Calculated properties

Q: What does r²SCAN+rVV10 on r²SCAN geometries give for an extra Ni atom in amorphous La2Hf2O7 (charge -1, Fermi level at mid-gap, mean over cells' lowest sites) (remark: not checked against measurements; a learned potential made the glass)?
A: The solution energy with bulk nickel as the reference state is 3.13 eV and the insertion energy relative to an isolated Ni atom is -1.72 eV.

Q: What does G0W0@ωB97X-D3(BJ)//ωB97X-D3(BJ) give for gaseous Cu(CO)3 (name: tricarbonylcopper) (remark: not checked against measurements)?
A: The vertical ionization energy from occupied level 7 (counted from the HOMO, degenerate levels as one) is 16.1 eV, the vertical ionization energy from occupied level 8 (counted from the HOMO, degenerate levels as one) is 16.2 eV, the vertical ionization energy from occupied level 9 (counted from the HOMO, degenerate levels as one) is 16.6 eV, the vertical ionization energy from occupied level 10 (counted from the HOMO, degenerate levels as one) is 19.1 eV, the vertical ionization energy from occupied level 11 (counted from the HOMO, degenerate levels as one) is 19.3 eV and the vertical ionization energy from occupied level 12 (counted from the HOMO, degenerate levels as one) is 35.0 eV.

Task: estimate the HISS result for O vacancy in the vicinity of the a-InGaZnO₄/a-SiO₂ interface (model no. 2) (5.7 Å into the a-SiO₂ from interface 2) (remark: one site in one model; shallow levels aren't counted; includes a wider rearrangement of the stack).
Answer: only stable charge state within the gap of amorphous InGaZnO₄ 2 e

Task: estimate the rev-vdW-DF2 result for an ordered monolayer of the phosphonic acid C11H26NO3P (R-PO(OH)2 → RPO3H* + H*, R = 11-aminoundecyl, H* on a surface anion) on bare rutile TiO2(110) (2.61 molecules per nm², 1 per cell) (remark: sensitive to the slab's thickness).
Answer: total number of gauche linkages in the tails 0 per cell, mean count of surface attachment bonds 2 per molecule and average O–Ti bond length (molecule–surface) 2.04 angstrom

Q: What does ωB97M-V//r²SCAN+rVV10 give for acetylacetone (enol) adsorbed on β-Si3N4(10-10) with 4.5 NH2 and 4.5 NH per nm² (molecular adsorption, coverage 0.76 nm⁻²) (remark: not checked against measurements; at best metastable, as a reacted form is lower in r2SCAN+rVV10)?
A: The adsorption energy E_ads (negative = exothermic) is -0.93 eV.

Q: What does DFT-HSE06 give for interstitial C near the SiO₂ interfaces with the +c and −c polar faces of 4H-SiC (interface model 3) (1.9 Å into the 4H-SiC from interface 1, the Si face, (0001), of 4H-SiC against SiO2, bonded to 1 C + 2 Si at charge +2, bonded to 4 Si at charge -2, Fermi level at the VBM of 4H-SiC, against graphite) (remark: one site in one model; the defect moves or rebonds away from this site; not checked against measurements)?
A: The ΔE_f, charge state 0 is 5.70 eV.

Task: estimate the rev-vdW-DF2 with HSE06 band edges result for a substitutional Ca impurity at the Ga site (CaGa) in cubic gallium antimonide (chemical potentials referenced to the elemental phases) (remark: an unsure finite-size correction; not checked against measurements).
Answer: defect formation energy with E_F halfway between the VBM and CBM -0.10 eV and most stable charge state with the Fermi level at midgap -1 e

Q: What does DFT-HSE06 give for Zn on Ga's site next to interstitial H in zinc-blende GaP (space group F-43m) (charge -1, spin 1/2, about Cs symmetry, nucleus: Ga with 4 P at 2.37 to 2.58 Å, with the most spin) (remark: this charge is never the stable one; the isotropic part lacks core polarization)?
A: The ⁶⁹Ga principal hyperfine coupling constant (smallest in magnitude) is 1658 MHz, the ⁶⁹Ga A-tensor eigenvalue of intermediate magnitude is 1660 MHz and the gallium-69 hyperfine parameter along the principal axis of strongest coupling is 1839 MHz.

Q: What does DFT-HSE06 give for the C_Ga substitutional defect near the Si₃N₄/GaN interface, polar-face model (at a depth of 3.7 Å in GaN, measured from interface 1 between its Ga face (0001) and Si₃N₄) (remark: one site in one model; shallow levels aren't counted)?
A: The energetically favoured charge state with E_F at the top of the GaN valence band is 2 e and the stable charge state for the Fermi level at the GaN conduction band minimum is 0.00 e.

Q: What does RPBE on r²SCAN+rVV10 geometries give for (001)-oriented polar orthorhombic Hf₀.₅Zr₀.₅O₂ (space group Pca2_1) between short-circuited (110)-oriented tungsten electrodes (8 cation planes thick, ordered alloy, bcc W strained to fit the film, abrupt single-domain model, polarization counted from cubic fluorite, with 1/2 O removed and 1/2 F added for each outermost cation at its top interface, polarized away from the top interface) (remark: not checked against measurements)?
A: The through-thickness electric field in the film (positive along P, negative against it) is 3.8 MV/cm.

Q: What does DFT-r2SCAN give for a substitutional Ce impurity at the In site (CeIn) in InAl₇N₈ (space group #8) (chemically ordered alloy) (remark: this charge state isn't settled)?
A: The cerium Bader net charge at a total defect charge of +2 is 2.03 e.

Q: What does r²SCAN with semicore states give for an In atom (bonded to 5 O at 2.05 to 2.27 Å) in amorphous ternary oxide containing indium and zinc in a mole ratio of 1 to 1 (melt-quench model no. 6, without defects) (remark: such values missed their lab check, which had only other elements; a learned potential made the glass)?
A: The C_Q(¹¹⁵In) is -319 MHz.

Task: estimate the DFT-HSE06 result for a substitutional vanadium impurity at the In site in c-indium oxide (charge +1, spin 1/2, on the In site with 6 O at a mean 2.19 Å, about C2 symmetry, nucleus: In with 6 O at 2.11 to 2.38 Å, 3.39 Å from the atom with the most spin, mean of 2 alike) (remark: the isotropic part lacks core polarization).
Answer: ¹¹⁵In isotropic hyperfine constant 23.5 MHz and anisotropic ¹¹⁵In hyperfine interaction constant b (A∥ = a + 2b) 0.54 MHz

Q: What does LAK on r²SCAN geometries give for an H atom (neighbours Ga at 1.61 Å (which has 3 O), In at 2.42 Å (5 O); nearest O at 2.61 and 2.77 Å) at an O vacancy holding one H (charge +1; as H on metal; the missing O was bonded to 2 In, 1 Ga and 1 Zn; nearest metals Ga at 2.1 Å, In at 2.2 Å, Zn at 2.3 Å, In at 2.9 Å and Ga at 3.5 Å) in amorphous In-Ga-Zn oxide (In:Ga:Zn = 2:3:1) (remark: such values missed their lab check, which had only other elements; a learned potential made the glass)?
A: The ²H quadrupolar coupling constant (C_Q) is 0.065 MHz and the quadrupole asymmetry parameter η is 0.17.

Q: What does rev-vdW-DF2 give for the reaction H2* → 2 H* on Ir(111) precovered with 7.8 NH per nm² (1.03 nm² cell) (remark: this method missed its lab check on clean surfaces' barriers; the layer has a lower arrangement that the search missed; the barrier may be too high, as the path starts above the reactants' lowest state; counts from the reactant's rearranged layer; the top may be too high, as its layer is in a higher form than the reactant's; the saddle is mainly another motion than the bond's breaking; the clean surface's value is doubtful)?
A: The ΔE_TS relative to the clean surface (gas-phase reference for both) is 0.51 eV.

Q: What does r²SCAN+rVV10//rev-vdW-DF2 give for Rh(Me-amd)(CO)₂(ads) → Rh(CH₃NC(CH₃)NCH₂)(CO)₂(ads) + H(ads) on the Rh(111) surface precovered with 10.2 O atoms per nm² (1.57 nm² cell, Me-amd: N,N'-dimethylacetamidinate) (remark: the same calculation in rev-vdW-DF2 missed its lab check on clean surfaces' barriers; the slab's lower magnetic state isn't used; it binds differently on the clean surface)?
A: The ΔE_TS relative to the clean surface (gas-phase reference for both) is 1.93 eV.